m-HfO₂, pair made of a calcium substitutional on hafnium and a vacant oxygen site, lowest formation energy configuration for each q
functional: DD-r2SCAN
remark: the supercell may bias an open shell's anisotropy; not checked against measurements
dΔE_f/dε for (001) in-plane biaxial strain (positive in tension), q = -1, ε_F = 0 at the VBM: -94 meV/%
linear coefficient of E_f(ε) for uniaxial stress in the [100] direction, ε > 0 in tension, charge state -1, ε_F at the VBM: -88 meV/%

alpha-Al₂O₃, pair made of an yttrium substitutional on aluminum and an yttrium substitutional on aluminum, lowest formation energy configuration for each q
functional: DD-r2SCAN
remark: the supercell may bias an open shell's anisotropy; not checked against measurements
dΔE_f/dε for (001) in-plane biaxial strain (positive in tension), q = -1, ε_F = 0 at the VBM: -1026 meV/%
lowest slope of formation energy vs. tensile strain among defect orientations, uniaxial stress along [100], charge -1, Fermi level at the valence band maximum: -424 meV/%
upper limit over orientations of the formation energy vs. tensile strain slope, uniaxial stress along [100], charge -1, Fermi energy at the valence band edge: -299 meV/%

cubic In₂O₃, pair made of a hafnium substitutional on indium and interstitial oxygen, lowest formation energy configuration for each q
functional: DD-r2SCAN
remark: the pair may not be bound; the supercell may bias an open shell's anisotropy; not checked against measurements
minimum dE_f/dε over defect orientations for biaxial tensile strain in the (001) plane, q = +2, E_F at the VBM: -130 meV/%
largest (most positive) strain derivative of the formation energy among defect orientations, (001) biaxial tension, charge state +2, Fermi level at the valence band maximum: -76 meV/%
lowest slope of formation energy vs. tensile strain among defect orientations, uniaxial stress along [110], charge +2, Fermi level at the valence band maximum: -73 meV/%
upper limit over orientations of the formation energy vs. tensile strain slope, uniaxial stress along [110], charge +2, Fermi energy at the valence band edge: -14 meV/%

monoclinic Ga₂O₃, pair made of a carbon substitutional on oxygen and a calcium substitutional on gallium, lowest formation energy configuration for each q
functional: DD-r2SCAN
remark: the pair may not be bound; the supercell may bias an open shell's anisotropy; not checked against measurements
dΔE_f/dε for (001) in-plane biaxial strain (positive in tension), q = -2, ε_F = 0 at the VBM: -427 meV/%
linear coefficient of E_f(ε) for uniaxial stress in the [100] direction, ε > 0 in tension, charge state -2, ε_F at the VBM: -113 meV/%